- Cs2TaBr6 (Fm-3m, #225), (110) surface, 15.1 Å film: hybrid DFT (HSE06) (remark: doubtful: the cells may be in different spin or electronic states, so their differences needn't come from the stated change) density of states within about 0.2 eV of the Fermi level 0.560 states/eV per atom
- ordered In0.5Ga0.5S0.125Se0.875 (P1, #1), neutral V_{Ga} (site 1 of 4), 32-atom cell: HSE06+D3(BJ) calculated widest gap near the Fermi level 1.152 eV, calculated gap between filled and empty levels 0.000 eV
- La12Ag2AuZn6Al3 (C2/m, #12): hybrid DFT (HSE06) calculated band gap 0.00 eV
- Cd3HgZn3Te7 (Cm, #8), Mn_{Zn} (site 2 of 3), 1 in 9: r2SCAN+rVV10 net spin moment of the cell 5 μB, largest spin moment on one atom 4.491 μB
- Ba4Hf3O10 (I4/mmm, #139), Sr_{Ba} (9-fold site), 1 in 8: DFT (r2SCAN) substitution energy 0.08 eV
- BaGeAs2 (I-42d, #122): MACE-MPA-0 (machine-learned potential) volume 28.9 Å³ per atom
- BaPt2As2 (I4/mmm, #139): DFT-PBEsol density of states within about 0.2 eV of the Fermi level 0.581 states/eV per atom
- LaRu2Ga3 (P6/mmm): SCAN+rVV10 density of states within about 0.4 eV of the Fermi level 0.759 states/eV per atom
- scheelite YNbO4, (001) surface, 10.9 Å film: r2SCAN+D3(BJ) electron affinity 3.40 eV
- Y2PdGe2 (P4/mbm, #127): DFT (r2SCAN) lattice constant a 6.873 Å, lattice constant c 4.367 Å, density 6.915 g/cm³, mean distance to the nearest neighbour 2.733 Å, shortest distance between two atoms 2.622 Å
- WMo2VS8 (P-6m2, #187), neutral Vac_{S} (site 4 of 4), 36-atom cell: r2SCAN+D3(BJ) mean outward shift of the defect site's first shell of neighbours 0.353 Å, largest shift of a host atom 1.431 Å
- Ba3As2S8 (P-3m1): hybrid DFT (HSE06) volume 27.0 Å³ per atom
- Al4CO4 (Cmc21, #36), Ti_{Al} (site 2 of 3), 1 in 24: DFT (r2SCAN) net spin moment of the cell 1 μB, largest spin moment on one atom 0.738 μB
- SrPtZn (P-6m2, #187), (11-20) surface, 8.6 Å film: DFT (r2SCAN) mean distance to the nearest neighbour 2.695 Å, distance between the film's outermost nuclei 6.668 Å, shortest distance between two atoms 2.461 Å
- M-type GdTaO4, Lu_{Gd}, 1 in 4: hybrid DFT (HSE06) calculated widest gap near the Fermi level 5.594 eV, calculated gap between filled and empty levels 5.594 eV, net spin moment of the cell 21 μB, largest spin moment on one atom 6.935 μB
- ordered Hf0.6Zr0.4C (I4/mmm, #139): vdW-DF3-opt1 density of states within about 0.2 eV of the Fermi level 0.140 states/eV per atom
- La7YHf6 (Amm2, #38): PET-OMAD-S (machine-learned potential) formation energy 0.13 eV per atom
- ordered Cs2Te0.5S0.5Se2 (Cm, #8): PBE0 calculated band gap 2.57 eV
- In2Ti2O7 (C2/m), H substituting for O (2-fold site), 1 in 21: DFT-PBEsol substitution energy 5.11 eV
- Co11Si5 (Pm-3m, #221): SevenNet-0 (machine-learned potential) formation energy -0.41 eV per atom
- Cs2TiClBr5 (I4mm): PET-OMat-S+D3(BJ) (machine-learned potential) (remark: without LO-TO splitting) highest zone-center phonon 306 cm⁻¹
- L10 VIr (P4/mmm, #123): optB88-vdW density of states within about 0.4 eV of the Fermi level 1.094 states/eV per atom
- RbKNaSb (F-43m, #216), (110) surface, 14.4 Å film: MS2 ionization energy 2.22 eV
- CaHfS3 (Pnma), (100) surface, 10.4 Å film: DFT-PBEsol ionization energy 6.06 eV